{"compound": "CaCu3Ga2Ta2O12", "space_group": "Pn-3", "system": "at 300 K", "method": "r2SCAN", "median mean free path of heat carriers [nm]": 59, "median velocity of the phonons responsible for heat conduction [km s⁻¹]": 3.4, "median phonon lifetime (heat-carrying modes) [ps]": 15}
{"compound": "Ba3As2P", "space_group": "P-62m", "system": "conduction-band electrons", "method": "r2SCAN+SOC", "remark": "The undoped crystal's own electrons and holes change the coefficient by 10 μV/K or more up to 10¹⁸ per cm³ at 600 K and up to 10¹⁹ at 900 K, and the second set's often at heavier doping and lower temperature too. Those values hang on the gap, and on giving electrons and holes the same relaxation time. r2SCAN usually makes a gap too narrow. HSE06 gives these bands a gap of 0.91 eV", "thermopower at 900 K for a doping level of 1e+18 cm⁻³ [uV/K]": -369, "thermopower at 900 K for a doping level of 1e+19 cm⁻³ [uV/K]": -348, "thermopower at 900 K for a doping level of 1e+20 cm⁻³ [uV/K]": -193, "thermopower at 900 K for a doping level of 1e+21 cm⁻³ [uV/K]": -72}